{"formula": "WNbTe4", "case": "two-dimensional structure, biaxially strained in plane by -1%", "xc": "LDA", "calculated band gap [eV]": 0.0}
{"formula": "hcp aluminium", "sg": "P63/mmc, #194", "xc": "PBEsol", "second-order elastic constant C13 [GPa]": 56.23, "second-order elastic constant C33 [GPa]": 114.2, "second-order elastic constant C44 [GPa]": 11.39, "Poisson's ratio (Hill)": 0.378, "longitudinal sound speed in the polycrystalline material [km/s]": 6.266, "speed of sound (shear waves, polycrystal) [km/s]": 2.773, "experimental value": "Al (Fm-3m): longitudinal speed of sound = 6400 m/s (298 K); Al (face-centered cubic, Fm-3m): Poisson's ratio = 0.34; Al (phase not stated): transverse speed of sound = 3.04 km/s (298 K, orientation average)"}
{"formula": "MgCd2ZnTe4", "sg": "Cm, #8", "xc": "GLLB-SC", "electron effective mass m* [m_e]": 0.12}
{"formula": "MgAl2SiO6", "sg": "P-3m1, #164", "xc": "PBE+D3(BJ)", "volume [Å3/atom]": 10}
{"formula": "cubic LaAlO3", "sg": "Pm-3m", "case": "+0.8% biaxial strain in the (001) plane", "xc": "PBEsol", "volumetric mass density [g cm⁻³]": 6.555, "mean NN distance [Å]": 2.044, "minimum first-shell distance around O [Å]": 1.875, "longest O bond length in the first coordination shell [Å]": 1.901, "strain perpendicular to the (001) plane [%]": -0.567, "experimental value": "unstrained LaAlO3 (rhombohedral perovskite, R-3c): density = 6.51 g/cm³"}
{"formula": "NaNi2", "sg": "Fd-3m, #227", "xc": "PET-OMat-S (machine-learned potential)", "frequency of the lowest Γ-point optical mode (negative values denote imaginary frequencies) [cm-1]": 136.5}
{"formula": "silver(I) nitrite (AgNO2)", "sg": "Imm2, #44", "case": "uniaxial [100] strain of +1.2%", "xc": "LDA", "orientationally averaged effective hole mass (harmonic average) [m_e]": 1.324, "strain-induced change in total energy [meV per atom]": 0.132, "uniaxial tensile stress (negative in compression) [GPa]": 0.277}
{"formula": "SnSiO4", "sg": "Cmmm, #65", "xc": "PBE", "remark": "without LO-TO splitting", "highest optical phonon frequency at Γ [cm-1]": 802}